Computed values

We ran r2SCAN ΔSCF on r2SCAN+rVV10 geometries on a Si atom (in C4H10O2Si; bonded to 2 O, and to 2 O of the surface) of the adsorbed product of the step O-H* + O-Si(OEt)3* → (O)2Si(OEt)2* + EtOH (earlier: Si(OEt)4 binds at O-H and loses OEt as EtOH) on amorphous SiO₂ bearing 4.1 OH groups per square nanometer (θ = 0.69 nm⁻²) (remark: not checked against measurements; one small patch, and a learned potential made the glass; the surface is metastable, as it has a lower form; the product may have lower forms) and found that its core-level Si 2p3/2 binding-energy shift (relative to Si bonded to 4 O in gaseous Si(OEt)4) is 1.09 eV, its initial-state part of the Si 2p3/2 shift (relative to Si bonded to 4 O in gaseous Si(OEt)4) is 1.62 eV and its final-state (screening) part of the Si 2p3/2 shift (relative to Si bonded to 4 O in gaseous Si(OEt)4) is -0.53 eV.